DFT results

| crystal | space group | functional | remark | result |
|---|---|---|---|---|
| Ti$_{5}$GeSb$_{2}$ | I4/mcm, tetragonal | DFT-r2SCAN | - | resistivity times mean free path along worst axis 28.5 ×10⁻¹⁶ Ω m² |
| Sn$_{3}$ZnBa | I4mm, tetragonal | DFT-r2SCAN | - | mean Bader charge (Ba) 1.28 e; mean Bader charge (Zn) -0.11 e; mean Bader charge (Sn) -0.39 e |
| alpha-Zn$_{2}$BaAs$_{2}$ | Pnma, orthorhombic | DFT-r2SCAN | - | hole mass (along a) 0.24 m_e; hole mass (along c) 0.77 m_e; hole mass (along b) 0.86 m_e |
| Mg$_{23}$Ba$_{6}$ | Fm$\bar{3}$m, cubic | DFT-r2SCAN | - | states at the Fermi level 0.63 per eV per atom |
| Bi$_{2}$Ca | Cmcm, orthorhombic | r²SCAN+rVV10 | - | interband ε2 (0.5 eV) 41; interband ε2 (0.75 eV) 37; interband ε2 (1 eV) 33; interband ε2 (1.25 eV) 26; interband ε2 (1.5 eV) 23; interband ε2 (2 eV) 18 |
| LaCo2In9 | P6/mmm | DFT-r2SCAN | - | quadrupole coupling size (Co) 10.0 MHz; highest NQR line (Co) 2.14 MHz |
| ScBiBa$_{2}$O$_{5}$ | Cmc2$_{1}$, orthorhombic | DFT-r2SCAN | - | distance to the next valence band 0.00 eV |
| skutterudite Ru$_{4}$CeSb$_{12}$ | - | DFT-r2SCAN | - | field gradient Vzz (Ce) 0.00 ×10²¹ V/m²; field gradient Vzz (Ru) 5.72 ×10²¹ V/m²; field gradient's asymmetry (Ru) 0.00; quadrupole coupling size (Ru) 63.6 MHz; highest NQR line (Ru) 19.1 MHz; field gradient Vzz (Sb) -19.0 ×10²¹ V/m² |
| Zn$_{15}$Pt$_{2}$La$_{2}$ | R$\bar{3}$m, rhombohedral | DFT-r2SCAN | - | shear modulus 45.6 GPa; Young's modulus 118 GPa; Poisson ratio 0.29; density 8.81 g/cm³; hydrostatic bulk modulus 94.6 GPa; universal anisotropy index 0.15 |
| WAgSbO$_{6}$ | P$\bar{3}$1c, trigonal | DFT-r2SCAN | - | quadrupole coupling size (Sb) 23.5 MHz; highest NQR line (Sb) 7.06 MHz; field gradient Vzz (O) 5.29 ×10²¹ V/m²; field gradient's asymmetry (O) 0.76; quadrupole coupling size (O) 3.27 MHz; highest NQR line (O) 0.901 MHz |
| Bi$_{4}$RhLa$_{2}$ | P$\bar{4}$m2, tetragonal | r²SCAN+rVV10 | - | volume 30 Å³/atom |
| Zn$_{3}$Mg$_{3}$Ca | P2$_{1}$/m, monoclinic | DFT-r2SCAN | - | resistivity times mean free path along worst axis 21.6 ×10⁻¹⁶ Ω m² |
| ordered Zr$_{0.25}$Ti$_{0.75}$Si | Pm, monoclinic | DFT-r2SCAN | metallic, and in good metals electrons carry most of the heat | electronic thermal conductivity by Wiedemann Franz at 300 K 33 W/(m K); bulk over shear modulus 1.50; longitudinal sound speed 7.86 km/s; transverse sound speed 4.67 km/s; mean sound speed 5.17 km/s; Debye temperature 618 K; minimum lattice thermal conductivity 1.5 W/(m K) |
| Sn$_{3}$O$_{13}$P$_{3}$ | P2$_{1}$/m, monoclinic | DFT-HSE06 | - | computed band gap 0.0 eV |
| Sn$_{3}$Pt$_{4}$MnLa$_{2}$ | P$\bar{4}$m2, tetragonal | DFT-r2SCAN | - | net magnetic moment 0.0 μB/atom |
| Th3PN6 | Cmc21 | DFT-r2SCAN | - | net spin moment (with spin-orbit coupling) 0.00 μB per formula unit |
| Np$_{2}$NaCs$_{3}$Te$_{6}$ | C2/m, monoclinic | r²SCAN+rVV10 | - | volume 40 Å³/atom |
| CuRuZr$_{4}$ | Cmmm, orthorhombic | DFT-r2SCAN | - | mean Bader basin volume (Zr) 17.6 Å³; mean Bader basin volume (Ru) 24.9 Å³; mean Bader basin volume (Cu) 18.2 Å³ |
| BaZnWF7 | P21/c | DFT-HSE06 | - | sizes of the largest moments within atomic spheres (W) 1.46 μB |
| RhMgY | Pnma, orthorhombic | DFT-r2SCAN | - | bulk modulus 86 GPa |
| Er$_{2}$H$_{2}$I$_{3}$Cl | P3m1, trigonal | DFT-HSE06 | 4f levels left out | computed least direct gap 4.19 eV; computed band gap with spin-orbit coupling 3.72 eV; computed least direct gap with spin-orbit coupling 3.86 eV |
| MgCo5Al4 | P4/mmm | DFT-r2SCAN | - | plasma frequency 3.28 eV; rms Fermi velocity 4.63 ×10⁵ m/s; resistivity times mean free path 22.9 ×10⁻¹⁶ Ω m²; lowest plasma frequency 2.80 eV; highest plasma frequency 3.49 eV; resistivity times mean free path along best axis 20.3 ×10⁻¹⁶ Ω m² |
| Mn2GaCr3S8 | R-3m | DFT-HSE06 | - | computed band gap 1.8 eV |
| Gd$_{3}$IO$_{8}$ | Cmcm, orthorhombic | DFT-r2SCAN | - | energy above hull 0.0 meV/atom; cohesive energy 5.58 eV/atom; density 7.83 g/cm³; formation energy with spin-orbit coupling -2.564 eV/atom |